Calculated properties

Calculations on Cs3Zr2I9 [P63/mmc] with HSE yield a calculated least direct gap of 1.35 eV, a calculated band gap with spin-orbit coupling of 1.12 eV and a calculated least direct gap with spin-orbit coupling of 1.33 eV.
With r2SCAN shifted to the HSE06 gap, we obtain for RbZn4P3 [P4/mmm] a refractive index at long wavelengths of 2.96, an electronic permittivity of 8.74, a refractive index at 589 nm of 3.29, a birefringence at long wavelengths of 0.118, a birefringence at 589 nm of 0.130 and an onset of direct absorption at 1 per μm of 2.28 eV.